At the r2SCAN level, MgZrN2 (R-3m, rhombohedral) shows a shear modulus of 134 GPa, a Young's modulus of 325 GPa, a Poisson ratio of 0.21, a density of 5.20 g/cm³, a hydrostatic bulk modulus of 188 GPa and a universal anisotropy index of 0.74.